A Ga atom (bonded to 4 O; 3.34 Å from the defect) at an O vacancy (charge +2; the missing O was bonded to 1 In and 2 Ga; nearest metals Ga at 2.2 Å, In at 2.3 Å, Ga at 2.7 Å, Ga at 2.9 Å and Ga at 3.3 Å) in amorphous In-Ga oxide (In:Ga = 1:5) was studied in LAK on r2SCAN geometries (remark: such values missed their lab check; a learned potential made the glass), where its quadrupole coupling C_Q of ⁷¹Ga equals 11.0 MHz.